DFT results

Calculations on interstitial B in ordered In0.25Al0.75As (space group P-43m) (an ordered alloy) with HSE yield a shortest B–As bond length, q = +3 of 2.20 angstrom, a shortest B–As bond length, q = +1 of 2.00 angstrom and a shortest B–Al bond length, q = -1 of 2.01 angstrom.